Simulation summary

| Compound | Symmetry | Theory | Energy of formation [eV/atom] | observed |
|---|---|---|---|---|
| Ni7Ga | Fm-3m | DFT (r2SCAN) | -0.12 | - |
| orthorhombic MoTaSn2Zr12O32 | Fmm2 | DFT (r2SCAN) | -3.30 | - |
| triclinic TcW7TaLu15O48 | P1 | DFT (r2SCAN) | -3.22 | - |
| tetragonal Ni2NdSi2 | I4/mmm | DFT (r2SCAN) | -0.82 | - |
| rhombohedral SnPd3K2Se6 | R-3m | DFT (r2SCAN) | -0.74 | - |
| ErPdSb | F-43m | DFT (r2SCAN) | -1.25 | - |
| LaPaO4 | R-3m | DFT (PBEsol) | -3.77 | - |
| beta-Mg3As2 | P-3m1 | DFT (r2SCAN) | -0.76 | Mg3As2 (phase not stated): formation enthalpy -440 kJ/mol (298 K, Knudsen effusion mass spectrometry) |
| trigonal Re2NiZn2TeO14 | P-31c | r²SCAN+rVV10 | -1.48 | - |
| InGeO3 | P-31m | DFT (r2SCAN) | -1.66 | - |
| monoclinic ZnZr5ScSb | C2 | r²SCAN+rVV10 | -0.33 | - |
| monoclinic In2Rh2Sb | P2_1/m | DFT (r2SCAN) | -0.45 | - |
| CsAgHfTeSe2 | Cmcm | r²SCAN+rVV10 | -1.09 | - |
| triclinic W2ULi2O10 | P-1 | DFT (r2SCAN) | -2.61 | - |
| orthorhombic Ba3SbN | Cmcm | DFT (r2SCAN) | -0.91 | - |
| orthorhombic TcB3O8 | Pna2_1 | r²SCAN+rVV10 | -2.07 | - |